r²SCAN predicts that Sb solute atom at the [001] symmetric tilt Σ5 (210) grain boundary in face-centred cubic Cu (one impurity atom per 0.86 nm²) (remark: not checked against measurements) has a FS segregation energy with the solute in its most stable site on either fracture surface, substitutional site in bulk Cu as zero (negative = bound) of -2.38 eV.